{"compound": "Wadsley–Roth WNb12O33 (001)", "system": "a half-occupied layer of O termination above O and Nb", "method": "r²SCAN", "surface energy [J m⁻²]": 1.33}
{"compound": "FeSb2O6 (110)", "space_group": "P4_2/mnm, no. 136", "system": "3 O termination above Fe2Sb4O6", "method": "r²SCAN", "surface energy [J m⁻²]": 0.79}
{"compound": "Sn7Ti3O20 (010)", "space_group": "Cmmm, no. 65", "system": "5 O termination above Ti3Sn7O10", "method": "r²SCAN", "surface energy [J m⁻²]": 1.10}
{"compound": "Zr5C4N", "space_group": "R-3m", "system": "(10-11) surface, ending in half a plane of N over Zr", "method": "r²SCAN", "surface energy [J m⁻²]": 3.40}
{"compound": "Hf3TiO8", "space_group": "P-1", "system": "(10-2) surface, ending in 5 O over Hf2O", "method": "r²SCAN", "surface energy [J m⁻²]": 1.61}
{"compound": "CuYBaS3 (130)", "space_group": "Cmcm, no. 63", "system": "Cu termination above Ba", "method": "r²SCAN", "surface energy [J m⁻²]": 0.51}
{"compound": "Nb2TiC3 (131)", "space_group": "C2/m, no. 12", "system": "Nb2TiC3 termination above Nb2TiC3", "method": "r²SCAN", "surface energy [J m⁻²]": 1.65}
{"compound": "Sc2Cu2O5 (100)", "space_group": "Pna2_1, no. 33", "system": "O termination above Cu, Sc and O", "method": "r²SCAN", "surface energy [J m⁻²]": 1.40}
{"compound": "Cd2Ba3As4 (100)", "space_group": "C2/m, no. 12", "system": "As termination above Cd", "method": "r2SCAN+rVV10", "surface energy [J m⁻²]": 0.89}
{"compound": "SnCdEu (10-10)", "space_group": "P6_3mc, no. 186", "system": "a half-occupied layer of Eu termination above CdSn", "method": "r²SCAN", "surface energy [J m⁻²]": 0.97}
{"compound": "CdCs3Cl5 (110)", "space_group": "I4/mcm, no. 140", "system": "a half-occupied layer of Cs2Cl2 termination above CsCl2", "method": "r2SCAN+rVV10", "surface energy [J m⁻²]": 0.30}
{"compound": "Zn4Th (112)", "space_group": "I4/mmm, no. 139", "system": "Zn termination above ThZn2", "method": "r²SCAN", "surface energy [J m⁻²]": 1.32}
{"compound": "Ni-diopside (NiCaSi2O6)", "system": "(110) surface, O (out of SiO2) termination above SiO (out of SiO2) and O", "method": "r2SCAN+U", "surface energy [J m⁻²]": 1.09}
{"compound": "SrHfB2O6 (10-14)", "space_group": "R-3, no. 148", "system": "O termination above O and SrHfB2O2", "method": "r²SCAN", "surface energy [J m⁻²]": 0.90}
{"compound": "CuWO3F2", "space_group": "P21/m", "system": "(10-1) surface, ending in 2 F over W", "method": "r²SCAN", "surface energy [J m⁻²]": 0.62}
{"compound": "Sn2La5O12 (11-2)", "space_group": "C2/m, no. 12", "system": "O termination above SnO4, O and 5 La", "method": "r²SCAN", "surface energy [J m⁻²]": 0.72}
{"compound": "VK2O2F3 (100)", "space_group": "Pnma, no. 62", "system": "2 O termination above K, F, V and KF", "method": "r²SCAN", "surface energy [J m⁻²]": 0.31}
{"compound": "AlGaMn (100)", "space_group": "P4_2/mmc, no. 131", "system": "a half-occupied layer of GaAl termination above Mn2GaAl", "method": "r²SCAN", "surface energy [J m⁻²]": 1.46}
{"compound": "Ta2La3N6 (101)", "space_group": "I4/mmm, no. 139", "system": "TaN termination above N", "method": "r²SCAN", "surface energy [J m⁻²]": 1.33}
{"compound": "InAg2Sc (100)", "space_group": "Fm-3m, no. 225", "system": "a half-occupied layer of Ag termination above ScIn", "method": "r²SCAN", "surface energy [J m⁻²]": 1.29}
{"compound": "ZnBaS2 (101)", "space_group": "Pnma, no. 62", "system": "Ba termination above Zn", "method": "r2SCAN+rVV10", "surface energy [J m⁻²]": 0.62}
{"compound": "Lu2Cu2O5", "space_group": "Pna21", "system": "(100) surface, ending in half a plane of O over Cu, Lu, half a plane of O, O, 2 O, Lu, Cu, Cu, Lu, 2 O, O, 2 O, Lu, Cu, Cu, Lu, 2 O, O, 2 O, Lu, Cu, Cu, Lu, 2 O and O", "method": "r²SCAN", "surface energy [J m⁻²]": 1.37}
{"compound": "Ni2GeB2O6 (0001)", "space_group": "R-3, no. 148", "system": "a half-occupied layer of Ge termination above BO3", "method": "r2SCAN+U+rVV10", "surface energy [J m⁻²]": 0.13}
{"compound": "C9H7BrCuN3O2", "space_group": "P-1", "system": "(111) surface, ending in CNH2Br over CuC4N2H", "method": "r2SCAN+rVV10", "surface energy [J m⁻²]": 0.16}